{"compound": "amorphous phase of In-Ga-Zn-O with 2:3:1 cation stoichiometry", "system": "O atom (bonded to 2 In, 1 Ga and 1 Zn at 1.86 to 2.39 Å), defect-free, quenched sample 1", "method": "r²SCAN with semicore states", "remark": "such values missed their lab check; a learned potential made the glass; the sign means little, as η is near 1", "oxygen-17 quadrupolar coupling C_Q [MHz]": -2.80}
{"compound": "reduced-density amorphous InGaZnO4 (ρ = 5.24 g cm⁻³)", "system": "O atom (bonded to 3 In and 1 Zn; 3.51 Å from the defect) at an O vacancy holding one H (charge -1; as H on metal; the missing O was bonded to 2 In and 1 Ga; nearest metals In at 1.6 Å, In at 2.0 Å, In at 2.9 Å, In at 3.5 Å and Ga at 3.5 Å)", "method": "LAK on r²SCAN geometries", "remark": "such values missed their lab check; a learned potential made the glass; metals trap two of the electrons, and in HSE06 such forms are almost never as stable as charge +1", "oxygen-17 quadrupolar coupling C_Q [MHz]": 1.78}
{"compound": "amorphous phase of In-Ga-Zn-O with 1:1:2 cation stoichiometry", "system": "O atom (bonded to 2 In, 1 Ga and 1 Zn; 2.83 Å from the defect) at an O vacancy (charge 0; the missing O was bonded to 1 In, 1 Ga and 1 Zn; nearest metals Ga at 1.4 Å, In at 1.8 Å, Zn at 2.4 Å, Zn at 3.2 Å and Zn at 3.3 Å)", "method": "r²SCAN", "remark": "such values missed their lab check; a learned potential made the glass", "oxygen-17 quadrupolar coupling C_Q [MHz]": 1.34, "asymmetry parameter of the nuclear quadrupole interaction": 0.66}
{"compound": "amorphous phase of In-Ga-Zn-O with 3:1:1 cation stoichiometry", "system": "O atom (bonded to 1 In and 3 Zn; 2.91 Å from the defect) at an O vacancy holding one H (charge -1; as H on metal; the missing O was bonded to 3 In; nearest metals In at 1.8 Å, In at 2.0 Å, In at 2.5 Å, Zn at 2.6 Å and In at 3.6 Å)", "method": "LAK on r²SCAN geometries", "remark": "such values missed their lab check; a learned potential made the glass; metals trap two of the electrons, and in HSE06 such forms are almost never as stable as charge +1", "oxygen-17 quadrupolar coupling C_Q [MHz]": 3.48}
{"compound": "amorphous phase of In-Ga-Zn-O with 1:3:6 cation stoichiometry", "system": "O atom (bonded to 2 Ga and 2 Zn; 2.96 Å from the defect) at interstitial H (charge -1; as H on metal; nearest metals Zn at 1.7 Å, In at 1.9 Å, Zn at 2.8 Å, Zn at 2.9 Å and Zn at 3.2 Å)", "method": "HSE06 on r²SCAN geometries", "remark": "such values missed their lab check; a learned potential made the glass; usually not the lowest form at this charge", "oxygen-17 quadrupolar coupling C_Q [MHz]": 2.88}
{"compound": "non-crystalline In-Zn oxide of metal composition In:Zn = 1:2", "system": "O atom (bonded to 4 Zn; 3.03 Å from the defect) at an O vacancy (charge +2; the missing O was bonded to 1 In and 3 Zn; nearest metals In at 2.3 Å, Zn at 2.4 Å, Zn at 2.5 Å, Zn at 2.7 Å and Zn at 3.3 Å)", "method": "r²SCAN", "remark": "such values missed their lab check; a learned potential made the glass", "oxygen-17 quadrupolar coupling C_Q [MHz]": 2.41, "asymmetry parameter of the nuclear quadrupole interaction": 0.44}
{"compound": "amorphous phase of In-Ga-Zn-O with 2:2:1 cation stoichiometry", "system": "O atom (bonded to 3 Ga; 3.85 Å from the defect) at interstitial H (charge -1; as a hydroxyl; nearest metals Ga at 2.3 Å, In at 2.5 Å, In at 2.7 Å, In at 2.9 Å and Zn at 3.2 Å)", "method": "r²SCAN", "remark": "such values missed their lab check; a learned potential made the glass; metals trap two of the electrons, and in HSE06 such forms are almost never as stable as charge +1", "oxygen-17 quadrupolar coupling C_Q [MHz]": 5.78, "asymmetry parameter of the nuclear quadrupole interaction": 0.32}
{"compound": "non-crystalline In2O3", "system": "O atom (bonded to 4 In; 2.99 Å from the defect) at interstitial H (charge -1; as H on metal; nearest metals In at 1.9 Å, In at 2.0 Å, In at 2.8 Å, In at 2.8 Å and In at 3.3 Å)", "method": "HSE06 on r²SCAN geometries", "remark": "such values missed their lab check; a learned potential made the glass; usually not the lowest form at this charge", "oxygen-17 quadrupolar coupling C_Q [MHz]": 1.31}
{"compound": "amorphous phase of In-Ga-Zn-O with 1:3:2 cation stoichiometry", "system": "O atom (bonded to 1 In, 2 Ga and 1 Zn; to 2 In and 1 Ga without the defect; 2.12 Å from the defect) at an O vacancy holding one H (charge -1; as H on metal; the missing O was bonded to 2 Ga and 1 Zn; nearest metals Zn at 1.9 Å, Ga at 2.0 Å, Ga at 2.7 Å, Ga at 3.2 Å and In at 3.4 Å)", "method": "r²SCAN", "remark": "such values missed their lab check; a learned potential made the glass; metals trap two of the electrons, and in HSE06 such forms are almost never as stable as charge +1; the sign means little, as η is near 1", "oxygen-17 quadrupolar coupling C_Q [MHz]": -2.72, "asymmetry parameter of the nuclear quadrupole interaction": 0.99}
{"compound": "amorphous phase of In-Ga-Zn-O with 2:1:2 cation stoichiometry", "system": "O atom (bonded to 2 In and 2 Zn; 3.11 Å from the defect) at an O vacancy (charge 0; the missing O was bonded to 2 In and 2 Zn; nearest metals Zn at 1.8 Å, In at 1.9 Å, Zn at 2.2 Å, In at 2.5 Å and In at 2.9 Å)", "method": "LAK on r²SCAN geometries", "remark": "such values missed their lab check; a learned potential made the glass; it may ionize in a larger cell", "oxygen-17 quadrupolar coupling C_Q [MHz]": -2.03}
{"compound": "amorphous phase of In-Ga-Zn-O with 2:1:1 cation stoichiometry", "system": "O atom (bonded to 1 In, 1 Ga and 1 Zn; 3.21 Å from the defect) at interstitial H (charge +1; as a hydroxyl; nearest metals Zn at 2.4 Å, Ga at 2.5 Å, In at 2.7 Å, Zn at 2.8 Å and Ga at 3.1 Å)", "method": "r²SCAN", "remark": "such values missed their lab check; a learned potential made the glass", "oxygen-17 quadrupolar coupling C_Q [MHz]": 5.38, "asymmetry parameter of the nuclear quadrupole interaction": 0.23}
{"compound": "amorphous In-Zn oxide (In:Zn = 1:1)", "system": "O atom (bonded to 2 In and 2 Zn; 2.70 Å from the defect) (the higher in coupling of 2 such) at an O vacancy holding one H (charge -1; as H on metal; the missing O was bonded to 3 In and 1 Zn; nearest metals In at 1.7 Å, In at 2.3 Å, In at 2.5 Å, In at 2.5 Å and Zn at 3.5 Å)", "method": "LAK on r²SCAN geometries", "remark": "such values missed their lab check; a learned potential made the glass; it may ionize in a larger cell; metals trap two of the electrons, and in HSE06 such forms are almost never as stable as charge +1", "oxygen-17 quadrupolar coupling C_Q [MHz]": -1.53}
{"compound": "non-crystalline In-Ga oxide of metal composition In:Ga = 1:2", "system": "O atom (bonded to 1 In and 2 Ga; 3.29 Å from the defect) at an O vacancy (charge 0; the missing O was bonded to 4 In; nearest metals In at 1.9 Å, In at 2.1 Å, In at 2.2 Å, Ga at 3.3 Å and In at 3.6 Å)", "method": "HSE06 on r²SCAN geometries", "remark": "such values missed their lab check; a learned potential made the glass", "oxygen-17 quadrupolar coupling C_Q [MHz]": 5.27}
{"compound": "amorphous Ga2O3", "system": "O atom (bonded to 3 Ga; 2.70 Å from the defect) at interstitial H (charge -1; as H on metal; nearest metals Ga at 1.6 Å, Ga at 1.9 Å, Ga at 2.8 Å, Ga at 2.9 Å and Ga at 2.9 Å)", "method": "HSE06 on r²SCAN geometries", "remark": "such values missed their lab check; a learned potential made the glass; usually not the lowest form at this charge", "oxygen-17 quadrupolar coupling C_Q [MHz]": 4.15}
{"compound": "amorphous phase of In-Ga-Zn-O with 5:1:6 cation stoichiometry", "system": "O atom (bonded to 2 In and 2 Zn at 1.90 to 2.24 Å), defect-free, quenched sample 4", "method": "HSE06 on r²SCAN geometries", "remark": "such values missed their lab check; a learned potential made the glass", "oxygen-17 quadrupolar coupling C_Q [MHz]": 4.18}
{"compound": "amorphous phase of In-Ga-Zn-O with 3:1:2 cation stoichiometry", "system": "O atom (bonded to 3 In and 1 Zn at 1.91 to 2.27 Å), defect-free, quenched sample 2", "method": "r²SCAN with semicore states", "remark": "such values missed their lab check; a learned potential made the glass", "oxygen-17 quadrupolar coupling C_Q [MHz]": 2.42}
{"compound": "amorphous phase of In-Ga-Zn-O with 10:1:1 cation stoichiometry", "system": "O atom (bonded to 4 In at 2.09 to 2.26 Å), defect-free, quenched sample 2", "method": "r²SCAN with semicore states", "remark": "such values missed their lab check; a learned potential made the glass", "oxygen-17 quadrupolar coupling C_Q [MHz]": 1.13}
{"compound": "amorphous phase of In-Ga-Zn-O with 5:1:3 cation stoichiometry", "system": "O atom (bonded to 3 In and 1 Zn; 3.01 Å from the defect) at interstitial H (charge +1; as a hydroxyl; nearest metals Zn at 2.6 Å, In at 2.8 Å, Zn at 2.8 Å, In at 2.9 Å and Ga at 3.0 Å)", "method": "LAK on r²SCAN geometries", "remark": "such values missed their lab check; a learned potential made the glass; includes a lasting rearrangement of the glass", "oxygen-17 quadrupolar coupling C_Q [MHz]": 2.85}
{"compound": "amorphous phase of In-Ga-Zn-O with 1:1:4 cation stoichiometry", "system": "O atom (bonded to 4 Zn; 3.21 Å from the defect) at interstitial H (charge -1; as a hydroxyl; nearest metals Ga at 2.4 Å, Zn at 2.5 Å, Zn at 2.6 Å, Ga at 2.8 Å and Ga at 3.0 Å)", "method": "LAK on r²SCAN geometries", "remark": "such values missed their lab check; a learned potential made the glass; it may ionize in a larger cell; metals trap two of the electrons, and in HSE06 such forms are almost never as stable as charge +1; the sign means little, as η is near 1", "oxygen-17 quadrupolar coupling C_Q [MHz]": -2.50}
{"compound": "non-crystalline Ga-Zn oxide of metal composition Ga:Zn = 1:1", "system": "O atom (bonded to 4 Zn; 3.04 Å from the defect) at an O vacancy holding one H (charge +1; as H on metal; the missing O was bonded to 2 Ga and 2 Zn; nearest metals Zn at 1.8 Å, Zn at 2.0 Å, Ga at 2.5 Å, Zn at 3.0 Å and Ga at 3.0 Å)", "method": "r²SCAN", "remark": "such values missed their lab check; a learned potential made the glass", "oxygen-17 quadrupolar coupling C_Q [MHz]": -0.65, "asymmetry parameter of the nuclear quadrupole interaction": 0.43}
{"compound": "amorphous phase of In-Ga-Zn-O with 3:2:1 cation stoichiometry", "system": "O atom (bonded to 3 In and 1 Zn; to 3 In without the defect; 2.90 Å from the defect) at an O vacancy (charge +2; the missing O was bonded to 3 In and 1 Ga; nearest metals Ga at 2.1 Å, In at 2.3 Å, In at 2.4 Å, In at 2.8 Å and Zn at 2.9 Å)", "method": "LAK on r²SCAN geometries", "remark": "such values missed their lab check; a learned potential made the glass; includes a lasting rearrangement of the glass", "oxygen-17 quadrupolar coupling C_Q [MHz]": -1.48}